DFT results

[r2SCAN-L] Si3GeSn2 [P3m1]: volume = 25.3 Å^3/atom
[PBEsol] In4Co4BiSb3 (indium cobalt bismuth antimonide) [P-43m], under uniaxial strain of +2% in the [110] direction, other dimensions fixed: DOS near E_F (about ±0.4 eV) = 0.772 states/eV per atom, E_strained − E_unstrained = 3.600 meV atom⁻¹, longitudinal stress in uniaxial tension (+) or compression (−) = 2.936 GPa
[DSH] CsSiSe3 [P-1]: calculated bandgap = 3.09 eV
[HSE06] Sc2InN3 [Immm], +1.6% biaxial strain in the (010) plane: calculated bandgap = 2.23 eV
[r2SCAN+SOC] intermetallic ZrAu2 [I4/mmm]: DOS near E_F (about ±0.2 eV) = 0.542 states/eV per atom
[r2SCAN] Ca3SeC3 [P-6m2]: unit cell dimension a = 4.076 angstrom, lattice constant c = 9.236 angstrom, calculated density = 2.939 g/cm3, average nearest-neighbour interatomic distance = 2.125 angstrom
[vdW-DF3-opt2] La2Ni2GaAs (lanthanum nickel gallium arsenide) [P-6m2]: volume = 20.8 Å^3/atom
[PBEsol] Na2BiH (sodium bismuth hydride) [I4mm] (remark: doubtful: the cell is unstable against strain in DFT): elastic constant C11 = 33.52 GPa, elastic constant C12 = 5.58 GPa, elastic constant C13 = 8.19 GPa, elastic constant C33 = 25.98 GPa, elastic constant C44 = -10.78 GPa
[PBEsol] ordered ZnS0.5Se0.25Te0.25 [Pm], [100] axis strained uniaxially by -1.6%: E_strained − E_unstrained = 1.929 meV atom⁻¹, longitudinal stress in uniaxial tension (+) or compression (−) = -1.750 GPa
[HSE06] SrLiBi [P-6m2]: minimum optical phonon frequency ω_min at the Γ point (imaginary modes negative) = 76.75 cm-1
[MS1] intermetallic TiNb2 [Cmmm]: DOS near E_F (about ±0.2 eV) = 1.571 states/eV per atom
[r2SCAN] intermetallic TiCu3 [P4/mmm]: volume = 12.8 Å^3/atom
[r2SCAN] Zr2WSi6 [C222]: intrinsic resistivity at 300 K = 20.3 μΩ·cm
[SevenNet-l3i5+D3(BJ) (machine-learned potential)] CsGaSbH [P3m1]: volume = 27.6 Å^3/atom
[AM05] InGa4P2Bi3 [R3m] (remark: doubtful: it includes the strain energy of another functional's geometry): E_form = -0.03 eV atom⁻¹
[PBEsol] Lu3InO4F4 [P1]: static dielectric constant = 10.9